Computed values

| Formula | System | Functional | Remark | Result |
|---|---|---|---|---|
| α-cristobalite SiO<sub>2</sub>(101) surface with a single-silanol density of 4.9 nm⁻² | reaction O-SiH3* + NH3 → O-SiH2(NH2)* + H2 (co-reactant's ligand exchange; following O-H* + SiH3(NiPr2) → O-SiH3* + HNiPr2; the grafted Si is bonded to one O of the surface), 1.63 nm² cell | transition-state theory on RPBE//r²SCAN+rVV10 | r2SCAN+rVV10 missed its lab check on barriers; a higher saddle may lie on the way | log10 of the rate of crossing the barrier in s⁻¹ (from the gas at 1 Torr, per free site, 100 °C) -13.5; log10 of the rate of crossing the barrier in s⁻¹ (from the gas at 1 Torr, per free site, 200 °C) -10.6; log10 of the rate of crossing the barrier in s⁻¹ (from the gas at 1 Torr, per free site, 300 °C) -8.7; log10 of the rate of crossing the barrier in s⁻¹ (from the gas at 1 Torr, per free site, 400 °C) -7.4; log10 of the rate constant of crossing the barrier in s⁻¹ (from the adsorbed state, 100 °C) -8.0; log10 of the rate constant of crossing the barrier in s⁻¹ (from the adsorbed state, 200 °C) -4.2 |
| H-covered Si(001)-2×1, strained by −3.0% in its plane | reaction SiCl2(g) + H* → SiHCl2* (insertion in a surface bond) at a surface Si atom, 2.22 nm² cell | transition-state theory on rev-vdW-DF2//r²SCAN+rVV10 | not checked against measurements | log10 of the rate of crossing the barrier in s⁻¹ (from the gas at 1 Torr, per free site, 400 °C) 0.0; log10 of the rate of crossing the barrier in s⁻¹ (from the gas at 1 Torr, per free site, 600 °C) 0.4; log10 of the rate of crossing the barrier in s⁻¹ (from the gas at 1 Torr, per free site, 800 °C) 0.7; log10 of the rate of crossing the barrier in s⁻¹ (from the gas at 1 Torr, per free site, 1000 °C) 0.9; log10 of the rate constant of crossing the barrier in s⁻¹ (from the adsorbed state, 400 °C) 8.2; log10 of the rate constant of crossing the barrier in s⁻¹ (from the adsorbed state, 600 °C) 9.2 |
| Si(001)-(2×1):Cl | reaction PH3(g) + Cl* → PH2* + HCl(g) (exchange with a surface group; the two bonds swap partners) at a surface Ge atom next to Ge, 2.36 nm² cell | transition-state theory on ωB97M-V//r²SCAN+rVV10 | not checked against measurements | log10 of the rate of crossing the barrier in s⁻¹ (from the gas at 1 Torr, per free site, 400 °C) -2.8; log10 of the rate of crossing the barrier in s⁻¹ (from the gas at 1 Torr, per free site, 600 °C) -1.6; log10 of the rate of crossing the barrier in s⁻¹ (from the gas at 1 Torr, per free site, 800 °C) -0.7; log10 of the rate of crossing the barrier in s⁻¹ (from the gas at 1 Torr, per free site, 1000 °C) -0.1 |